r2SCANh run on NaGeO(AsO₄) in C2/c, No. 15 finished: formation energy = -1.72 eV/atom
r2SCAN+rVV10 run on Rb₂LaNb₂O₇Cl in P4/mmm, No. 123 finished: formation energy = -3.00 eV/atom
r²SCAN run on cryolite-type Na₃CuF₆ in P2₁/c, No. 14 finished: formation energy = -2.53 eV/atom
r²SCAN run on vanadium germanide V₅Ge₃ in I4/mcm, No. 140, no spin finished: formation energy = -0.41 eV/atom; vs measured: V5Ge3 (tetragonal, I4/mcm): formation enthalpy -331.8 kJ/mol (298 K)
r2SCAN+rVV10 run on sodium nickel sulfide Na₂NiS₂ in Ibam, No. 72 finished: formation energy = -0.92 eV/atom
r²SCAN run on strontium europium selenide SrEuSe₂ in I4₁/amd, No. 141 finished: formation energy = -2.34 eV/atom
r²SCAN run on lead europium zirconium oxide PbEuZr₂O₆ in Imm2, No. 44 finished: formation energy = -3.13 eV/atom
r²SCAN run on Li7N2Cl in C2/m finished: formation energy = -0.73 eV/atom
GGA-PBE run on Ca2ReN3 in C2/c, no spin finished: formation energy = -0.74 eV/atom
GGA-PBE run on Li-Sc-Al compound LiSc₂Al₃ in P6₃/mmc, No. 194 finished: formation energy = -0.38 eV/atom
r2SCAN+U run on manganese oxide Mn₁₆O₃₁ in Fmm2, No. 42 finished: formation energy = -1.82 eV/atom
r2SCAN+rVV10 run on 1T-zirconium disulphide finished: formation energy = -1.80 eV/atom; vs measured: formation enthalpy -577.4 kJ/mol (hexagonal, 298 K)
GGA-PBE run on Ag2Se in Fd-3m finished: formation energy = 0.03 eV/atom; vs measured: Ag2Se (α, P212121): formation enthalpy -38.7 kJ/mol, or -0.134 eV/atom (298 K, from 1045-1166 K vapour pressures, torsion Knudsen)
r²SCAN run on B₂AsP in P4̄m2, No. 115 finished: formation energy = -0.28 eV/atom
r2SCAN+U+rVV10 run on K2NiCoCl6 in P4/mmm finished: formation energy = -1.51 eV/atom
r²SCAN run on lanthanum manganese gallium germanide LaMn₆GaGe₅ in Cm, No. 8 finished: formation energy = -0.22 eV/atom